compound	space group	functional	result
K1 P1 Sr1	R-3m, No. 166	PET-OMat-S (machine-learned potential)	arithmetic mean of the Voigt and Reuss shear moduli 13.58 GPa; Young's modulus (Voigt–Reuss–Hill average) 34.62 GPa; C11 41.77 GPa; C12 16.68 GPa; C13 16.42 GPa; C33 48.10 GPa
Pb1 S3 Se1 Zn2	Cm, No. 8	PET-MAD-S 1.6+D3(BJ) (machine-learned potential)	arithmetic mean of the Voigt and Reuss shear moduli 21.87 GPa; Young's modulus (Voigt–Reuss–Hill average) 55.21 GPa; ν (Hill average) 0.262; longitudinal sound velocity vl (polycrystalline) 3.627 km/s; transverse acoustic velocity vT in polycrystalline form 2.059 km/s; Debye temperature from elastic constants 237.6 K